transition-state theory on optB88-vdW//r²SCAN+rVV10 (no better than guessing on published processes) predicts that the initial uptake of MoCl5 after the inhibitor 3-hexyne (100 Pa; a full layer wherever it stays) on pristine Mo(110) against hydroxylated m-ZrO2(-111) carrying 4.5 μ-OH per nm² (precursor at 10 Pa) (remark: r2SCAN+rVV10 missed its lab check on sticking probabilities; first steps on ideal surfaces, not a film's selectivity; the limits are for a further step that takes 1 s or no time; this approach missed its lab check on selectivity; uptake on Mo(110) is rough; uptake on ZrO2 is rough) has a log10 uptake-rate ratio, Mo(110) over ZrO2, at 400 °C (lower bound) of -4.6, a log10 uptake-rate ratio, Mo(110) over ZrO2, at 550 °C (lower bound) of -7.0, a maximum log10 ratio of uptake rates, Mo(110) over ZrO2, at 400 °C (upper bound) of -0.1 and a maximum log10 ratio of uptake rates, Mo(110) over ZrO2, at 550 °C (upper bound) of -0.4.